Calculated properties

2H-MoSe2 (P63/mmc) with Fe on 4.17% of the Mo sites (6.7×10²⁰ cm⁻³), bulk layered crystal, periodic array of neutral dopants, at the undoped r2SCAN+rVV10 lattice, site symmetry mm2, no spin-orbit coupling / r2SCAN on r2SCAN+rVV10 geometries (remark: not checked against measurements; another form is close in energy, and other methods may prefer it) / calculated average position of the spin-minority impurity-derived gap band with respect to the valence band top 0.79 eV / calculated lower edge of the minority-spin impurity band in the gap relative to the VBM 0.63 eV / calculated energy above E_v of the top of the minority-spin impurity band in the band gap 0.87 eV / occupancy of the minority-spin in-gap impurity band 0.0 % / fraction of the minority-spin in-gap impurity band localized on Fe 42 % / percentage of the dopant-induced minority-spin band in the gap residing on the atoms next to iron 6 %
Al-site-doped AlSb (F-43m) with 5.4×10²⁰ Ge atoms per cm³ (3.12% of that sublattice), periodic doping, neutral charge state, lattice vectors held at pristine r2SCAN+rVV10 values, SOC off / HSE06 on r2SCAN geometries (remark: not checked against measurements) / calculated average position of the spin-minority impurity-derived gap band with respect to the valence band top 1.54 eV / calculated lower edge of the minority-spin impurity band in the gap relative to the VBM 1.18 eV / calculated energy above E_v of the top of the minority-spin impurity band in the band gap 1.62 eV / occupancy of the minority-spin in-gap impurity band 0.0 % / fraction of the minority-spin in-gap impurity band localized on Ge 20 % / percentage of the dopant-induced minority-spin band in the gap residing on the atoms next to germanium 44 %
Si-site-doped SiGe (F-43m) with 7.3×10²⁰ Cd atoms per cm³ (3.12% of that sublattice), ordered alloy, neutral dopants in a periodic supercell, undoped r2SCAN lattice parameters, without SOC / HSE06 on r2SCAN geometries (remark: not checked against measurements; its carriers are neither clearly free nor bound; the valence band edge is ill-defined) / calculated average position of the spin-minority impurity-derived gap band with respect to the valence band top 0.40 eV / calculated lower edge of the minority-spin impurity band in the gap relative to the VBM 0.23 eV / calculated energy above E_v of the top of the minority-spin impurity band in the band gap 0.60 eV / occupancy of the minority-spin in-gap impurity band 0.0 % / fraction of the minority-spin in-gap impurity band localized on Cd 13 % / percentage of the dopant-induced minority-spin band in the gap residing on the atoms next to cadmium 33 %